DFT (PBEsol) predicts that the (101̄1) facet of hexagonal Al₂Pt₃ [P6₃/mmc] (8.8 Å film) has a surface energy of 1.78 J/m^2.
rev-vdW-DF2 predicts that the (010) facet of orthorhombic GeRhTa [Pnma] (3.8 Å film) (remark: doubtful: it includes the strain energy of another functional's geometry) has a surface energy of 2.15 J/m^2.
DFT (PBEsol) predicts that the (112̄0) facet of rhombohedral MgO₃Pt [R3c] (5.2 Å film) has a surface energy of 1.78 J/m^2.
GAM predicts that the (100) facet of tetragonal AgPS₄Zn [I4̄] (11.3 Å film) (remark: doubtful: it includes the strain energy of another functional's geometry) has a surface energy of 0.24 J/m^2.
PET-OMat-S (machine-learned potential) gives the (110) facet of cubic IrMg₂Nb [F4̄3m] (9.0 Å film) a surface energy of 1.51 J/m^2.
HSE06 hybrid DFT gives the (001) facet of orthorhombic Rh₂Ti [Pnma] (15.6 Å film) (remark: doubtful: it includes the strain energy of another functional's geometry) a surface energy of 2.38 J/m^2.
HSE06 hybrid DFT gives the (100) facet of monoclinic Pt₅Sn [C2/m] (16.7 Å film) (remark: doubtful: it includes the strain energy of another functional's geometry) a surface energy of 1.83 J/m^2.
r2SCAN meta-GGA gives the (010) facet of monoclinic CCoFeGe₂La₂ [Cm] (6.0 Å film) (remark: doubtful: it includes the strain energy of another functional's geometry) a surface energy of 1.71 J/m^2.
r2SCAN meta-GGA predicts that the (010) facet of orthorhombic Cs₃NaTe₄ [Immm] (12.9 Å film) has a surface energy of 0.30 J/m^2.
PBEsol+D3(BJ) predicts that the (010) facet of orthorhombic Cs₂Se (cesium selenide) [Fdd2] (19.2 Å film) (remark: doubtful: it includes the strain energy of another functional's geometry) has a surface energy of 0.24 J/m^2.
r2SCAN meta-GGA predicts that the (110) facet of cubic CoHfIrSc [F4̄3m] (9.0 Å film) has a surface energy of 2.02 J/m^2.
HSE06 hybrid DFT predicts that the (112̄0) facet of trigonal AuPdSbSn [P3m1] (4.2 Å film) (remark: doubtful: it includes the strain energy of another functional's geometry) has a surface energy of 0.66 J/m^2.
WC predicts that the (010) facet of wolframite-type magnesium molybdate [P2/c] (17.1 Å film) (remark: doubtful: it includes the strain energy of another functional's geometry) has a surface energy of 0.63 J/m^2.
DFT (PBEsol) gives the (0001) facet of rhombohedral AuPt₃Sb₈ [R3̄] (11.3 Å film) a surface energy of 1.22 J/m^2.
HSE06 hybrid DFT predicts that the (112̄0) facet of rhombohedral RbHS (rubidium hydrosulfide) [R3m] (10.3 Å film) has a surface energy of 0.18 J/m^2.
r2SCAN meta-GGA predicts that the (111) facet of cubic FeGa₆Y₂ [Fm3̄m] (9.9 Å film) has a surface energy of 1.11 J/m^2.
SG4 gives the (100) facet of orthorhombic HgTe₅Zn₄ [Imm2] (8.7 Å film) (remark: doubtful: it includes the strain energy of another functional's geometry) a surface energy of 0.25 J/m^2.
PET-OMat-S (machine-learned potential) gives the (100) facet of trirutile O₆Ta₂V (9.5 Å film) (remark: not the ground state) a surface energy of 1.07 J/m^2.
DFT (PBEsol) predicts that the (110) facet of tetragonal Hf₃Mn₄Ta [P4/mmm] (10.9 Å film) has a surface energy of 2.51 J/m^2.
HSE06 hybrid DFT predicts that the (100) surface of CaNi2Cu4 [I4/mmm] (9.3 Å film) (remark: doubtful: it includes the strain energy of another functional's geometry) has a surface energy of 1.18 J/m^2.
r2SCAN+D3(BJ)-ATM gives the (100) facet of orthorhombic Ge₃Rh₅ [Pbam] (10.8 Å film) (remark: doubtful: it includes the strain energy of another functional's geometry) a surface energy of 1.82 J/m^2.
SevenNet-l3i5 (machine-learned potential) gives the (001) facet of lacunar spinel GaS₈Ti₄ (9.8 Å film) a surface energy of 0.21 J/m^2.
HISS gives the (112̄0) facet of rhombohedral MgS₄TeZn₄ [R3m] (7.9 Å film) (remark: doubtful: it includes the strain energy of another functional's geometry) a surface energy of 0.37 J/m^2.
HSE06 hybrid DFT gives the (010) surface of La3Pd3Ge [Imm2] (4.3 Å film) (remark: doubtful: it includes the strain energy of another functional's geometry) a surface energy of 0.99 J/m^2.
SevenNet-0 (machine-learned potential) gives the (0001) facet of hexagonal TaGe₂ (tantalum digermanide) [P6₂22] (11.2 Å film) a surface energy of 1.11 J/m^2.
SevenNet-l3i5 (machine-learned potential) gives the (001) surface of Ba2VO4 [I4/mmm] (19.9 Å film) a surface energy of 0.23 J/m^2.
rev-vdW-DF2 gives the (110) surface of CaZn [Pm-3m] (20.4 Å film) (remark: doubtful: it includes the strain energy of another functional's geometry) a surface energy of 0.78 J/m^2.
EAM (force field) predicts that the (101̄1) facet of monoclinic MgZr₂ [C2/m] (13.7 Å film) has a surface energy of 1.26 J/m^2.
HSE06 hybrid DFT gives the (001) surface of OsSi2 [Cmce] (10.3 Å film) (remark: doubtful: it includes the strain energy of another functional's geometry) a surface energy of 2.38 J/m^2.
DFT (PBEsol) predicts that the (112̄0) facet of trigonal MgPb₂SSe₂ [P3m1] (8.2 Å film) has a surface energy of 0.37 J/m^2.
HSE06 hybrid DFT predicts that the (0001) facet of trigonal Hf₆In₂N [P3̄m1] (15.3 Å film) (remark: doubtful: it includes the strain energy of another functional's geometry) has a surface energy of 1.84 J/m^2.
r2SCAN+D3(BJ)-ATM+SOC predicts that the (010) facet of monoclinic As₃CuGe₂ [Cc] (5.9 Å film) (remark: doubtful: it includes the strain energy of another functional's geometry) has a surface energy of 0.87 J/m^2.